First-principles data

1. copper aluminium ditelluride, two-dimensional crystal: DFT (PBEsol) CBM effective mass 0.20 m_0
2. orthorhombic AuK$_{2}$F$_{5}$ [#63]: PBE+D3(BJ) (remark: doubtful) CBM effective mass 6.30 m_0
3. rhombohedral InScO$_{3}$ [#155]: DFT (PBE) CBM effective mass 0.35 m_0
4. trigonal germanium carbide [#156], biaxially strained by -4.5% in the (0001) plane, cell otherwise fixed: r2SCAN meta-GGA CBM effective mass 0.62 m_0